DFT results

SiO2 (P3121), α-quartz structure, in shear on (10-11) along [-12-10], other stresses relaxed
functional: RPBE
remark: the indices depend on the axes' setting, which may be turned 180° about c from the usual one
true shear stress (at 1.4% shear strain): 0.90 GPa
true shear stress (at 3.5% shear strain): 2.24 GPa
true shear stress (at 5.2% shear strain): 3.33 GPa
true shear stress (at 6.1% shear strain): 3.83 GPa

tantalum(III) nitride (P-6m2), WC-type phase, under pure shear stress on (10-10) along [-12-10]
functional: DFT-PBEsol
true shear stress (at 1.4% shear strain): 3.14 GPa
true shear stress (at 3.5% shear strain): 8.10 GPa
true shear stress (at 7% shear strain): 16.3 GPa
true shear stress (at 10.5% shear strain): 23.9 GPa
true shear stress (at 14% shear strain): 30.5 GPa
true shear stress (at 17.5% shear strain): 35.9 GPa

scandium trialuminide (Pm-3m), L12 structure, in shear on (111) along [1-10], other stresses relaxed
functional: RPBE
true shear stress (at 20% shear strain): 6.82 GPa
true shear stress (at 21% shear strain): 6.82 GPa
true shear stress (at 22.8% shear strain): 6.58 GPa
true shear stress (at 24.5% shear strain): 5.69 GPa

metallic silver (Fm-3m), shear plane (110), shear direction [1-10], remaining stresses zero
functional: DFT-r2SCAN
remark: so low a stress is rough, and there may be a later peak
true shear stress (at 17.5% shear strain): 1.33 GPa
true shear stress (at 21% shear strain): 1.16 GPa

molybdenum (Im-3m), shear plane (123), shear direction [-1-11], remaining stresses zero
functional: RPBE
true shear stress (at 19.2% shear strain): 14.7 GPa
true shear stress (at 21% shear strain): 14.2 GPa

InP (F-43m), in shear on (001) along [100], other stresses relaxed
functional: RPBE
true shear stress (at 21% shear strain): 7.82 GPa
true shear stress (at 24.5% shear strain): 8.76 GPa
true shear stress (at 28% shear strain): 9.43 GPa
true shear stress (at 31.5% shear strain): 9.14 GPa

Ir (Fm-3m), in shear on (111) along [1-10], other stresses relaxed
functional: DFT-r2SCAN
true shear stress (at 1.4% shear strain): 2.99 GPa
true shear stress (at 3.5% shear strain): 7.46 GPa
true shear stress (at 7% shear strain): 14.3 GPa
true shear stress (at 10.5% shear strain): 19.7 GPa

carborundum (P63mc), 4H phase, sheared along [1-100] on (0001), remaining stresses zero
functional: RPBE
true shear stress (at 1.4% shear strain): 2.18 GPa
true shear stress (at 3.5% shear strain): 5.43 GPa
true shear stress (at 7% shear strain): 10.7 GPa
true shear stress (at 10.5% shear strain): 15.5 GPa
true shear stress (at 14% shear strain): 19.9 GPa
true shear stress (at 17.5% shear strain): 23.6 GPa